* bare Si(100), with buckled dimers (p(2×2)), one impact of a neutral 25 eV Xe atom, incident along the normal, on a line that passes 1.79 Å from Si at the top and 0.84 Å from Si 1.4 Å below the top, slab at 0 K: r²SCAN molecular dynamics (remark: not checked against measurements; one trajectory, not a mean) kinetic energy E_k of Xe after scattering from the surface 2.09 eV, final-to-initial energy ratio of scattered Xe 8.4 %, polar exit angle θ_f of scattered Xe, measured from the normal 11 °, θ_scat of reflected Xe (measured from the incident direction) 169 °
* NH2/NH-terminated β-Si3N4(0001) (6.0 and 6.0 nm⁻², respectively), reaction N-Ta(NMe2)4* + NH3 + NH3 → N-Ta(NH2)(NMe2)3* + HNMe2 + NH3 (co-reactant's ligand exchange; following N-H* + Ta(NMe2)5 → N-Ta(NMe2)4* + HNMe2; the grafted Ta is bonded to one NH of the surface), simulation box cross-sectional area: 1.50 nm2: r²SCAN+rVV10 (remark: this method missed its lab check on barriers) E_a (from the adsorbed state) 0.87 eV, ΔE‡ relative to separated reactants 0.38 eV, E(TS) − E(adsorbed products) 1.13 eV, maximum rise in energy from any state to a later one on the full reaction and desorption profile 0.87 eV
* non-crystalline Ga2O3, Ga atom (bonded to 4 O; 3.08 Å from the defect) at an O vacancy holding one H (charge -1; as H on metal; the missing O was bonded to 3 Ga; nearest metals Ga at 1.4 Å, Ga at 1.5 Å, Ga at 2.6 Å, Ga at 2.8 Å and Ga at 3.4 Å): LAK on r²SCAN geometries (remark: such values missed their lab check; a learned potential made the glass; the structure isn't a minimum in HSE06; metals trap two of the electrons) ⁷¹Ga QCC (C_Q) 29.3 MHz
* O interstitial near the amorphous HfO2/amorphous Al2O3 interface, at a depth of 1.7 Å in amorphous Al2O3 from interface 1, bonded to 2 Al + 1 Hf for q = +2 and to 3 Al for q = -2: HSE06 hybrid DFT (remark: one site in one model) net spin moment, q = 0 0.00 Bohr magnetons, nearest-neighbor distance of the O atom, to O, charge state 0 1.411 angstrom, atomic charge of O in the intrinsic atomic orbital basis, charge state 0 -0.47 e
* amorphous In-Ga-Zn oxide (In:Ga:Zn = 1:3:2), Zn atom (with a share of the trapped electrons; neighbours O at 1.94 and 1.97 Å; nearest metal Ga at 2.49 Å; 1.16 Å from the defect) at an O vacancy with one H 3.6 Å away (charge -1; as H on metal; the missing O was bonded to 1 Ga and 3 Zn; the metals nearest to the vacant site are Zn at 1.2 Å, Ga at 1.6 Å, Zn at 2.4 Å, Ga at 3.0 Å and Ga at 3.5 Å): r²SCAN ΔSCF (remark: not checked against measurements; a learned potential made the glass; metals trap two of the electrons, and in HSE06 such forms are almost never as stable as charge +1; without the cell's charged background, about 0.2 eV higher per unit of positive charge) Zn 2p core-level shift (CLS) from the mean Zn binding energy in the pristine film 0.33 eV
* interphase-boundary diffusion of H along coincidence-matched Cu(111)/Al-terminated α-Al2O3(0001), commensurate 13:4 interface supercell, rotated 13.9°, Al2O3 strained -4.2%/-4.2%: RPBE (remark: the same calculation in r2SCAN missed its lab check; an idealized interface; the cell's two interfaces act on each other across the thin layer) energy penalty for substitutional occupancy by H relative to its most stable state there 0.00 eV, interstitial hydrogen energy relative to the most stable hydrogen state there 0.29 eV
* homogeneous gas reaction OsO4 + HI → OsO3(OH)I (addition route): ωB97X-D3(BJ) S(TS) − S(separated reactants) at 298 K and 1 bar on the singlet spin surface -126.9 J/(mol K), ΔZPE‡ (singlet, relative to separated reactants) 0.0 kJ mol⁻¹
* theta-Al2O3 (001) slab model (space group C2/m, 6 cation layers, no substrate), indexed on a 11.8 × 2.9 × 5.6 Å cell, 2×1 supercell, 1 × (3 O replaced by 2 N) on each face per 34 Å² cell: r²SCAN+rVV10 (remark: not checked against measurements) σ_surf along the 5.81 Å cell vector (tension-positive convention) -2.46 N/m, surface stress component perpendicular to the 5.81 Å axis (positive in tension) 9.12 N/m, surface shear stress magnitude along the 5.81 Å cell vector 0.22 N/m
* H interstitial in amorphous In-Hf-Zn-O (In:Hf:Zn = 3:1:2), N = 145 atoms, sample 2: r2SCAN meta-GGA (remark: a learned potential made the glass; not checked against measurements; the RPA puts such levels lower in energy) position of the (+1/-1) defect level below the bottom of the conduction band (energetically most favourable site for each charge, hydride centres only at -1) -0.85 eV
* chlorine substituting for oxygen in amorphous indium zinc oxide with In:Zn = 2:1: r2SCAN meta-GGA (remark: a learned potential made the glass; not checked against measurements; only 4 of 8 sites gave a value; a lower hop is often missed; one hop doesn't show how mobile it is; the sites that gave a value needn't be typical) site-to-site standard deviation of the lowest single-hop migration barrier of Cl in charge state +1 0.93 eV
* monoclinic arsenic(III) telluride, substitutional vanadium impurity at the As site, 4i Wyckoff site, 6 Te neighbours, mean distance 2.87 Å: DD-RSH-CAM (remark: this method missed its lab check) most positive stable charge state 0.00 e, lowest stable charge state -1 e
* non-crystalline In–Ga–Zn oxide with [In]:[Ga]:[Zn] = 4:1:1, In atom (with a share of the trapped electrons; neighbours O at 2.19, 2.21, 2.24, 2.30 and 2.42 Å; nearest metal In at 2.86 Å; 2.58 Å from the defect) at an O vacancy holding one H (charge -1; as H on metal; the missing O was bonded to 3 In; nearest metals In at 1.4 Å, In at 2.2 Å, In at 2.6 Å, In at 3.6 Å and Ga at 3.8 Å): r2SCAN meta-GGA (remark: such values missed their lab check, which had only other elements; a learned potential made the glass; metals trap two of the electrons, and in HSE06 such forms are almost never as stable as charge +1; includes a lasting rearrangement of the glass; the sign means little, as η is near 1) ¹¹⁵In C_Q 228 MHz, quadrupolar asymmetry 0.89
* amorphous InZnO_x (In/Zn = 1/1), Zn atom (bonded to 5 O at 1.98 to 2.17 Å), pristine, quenched model 6: r2SCAN meta-GGA (remark: such values missed their lab check; a learned potential made the glass) zinc-67 quadrupolar coupling C_Q 21.4 MHz, quadrupolar asymmetry 0.18
* CH4/GaAs(110)-(OH,H) with one OH on every top Ga and one H on every top As, non-dissociative adsorption, θ = 0.74 nm⁻²: rev-vdW-DF2//r²SCAN+rVV10 (remark: not checked against measurements; the surface is metastable, as it has a lower form) ΔE_ads (negative means binding) -0.12 eV
* bare (111)-oriented nickel surface, ordered monolayer of the thiol C12H23F3S (R-SH → RS* + ½ H2, R = 12,12,12-trifluorododecyl), 3.21 molecules/nm², 1 per cell: rev-vdW-DF2 (remark: this kind of calculation missed its lab check; such tilts were far too large) tail tilt angle θ from the surface normal 56 °
* reaction Ti(CH3)2Cp2* → Ti(cyclo[CCHCHCHCH])(CH3)2(Cp)* + H* on Si-terminated C54-TiSi2(111) precovered with 5.5 I per nm², slab area 1.82 × 10⁻¹⁴ cm² per cell: harmonic transition-state theory on optB88-vdW//rev-vdW-DF2 (remark: the same calculation in rev-vdW-DF2 missed its lab check on clean surfaces' barriers; the surface itself rearranges; the layer rearranges into a higher form than its reference, and a lower one may exist; may be too fast, as any rise to the separated fragments isn't counted) log10 of the forward rate constant in s⁻¹ at 200 °C -3.5, log10 of the forward rate constant in s⁻¹ at 300 °C -0.8, log10 of the forward rate constant in s⁻¹ at 400 °C 1.1, decadic logarithm of the reactive sticking coefficient at 300 °C in the absence of blocking by the layer -11.8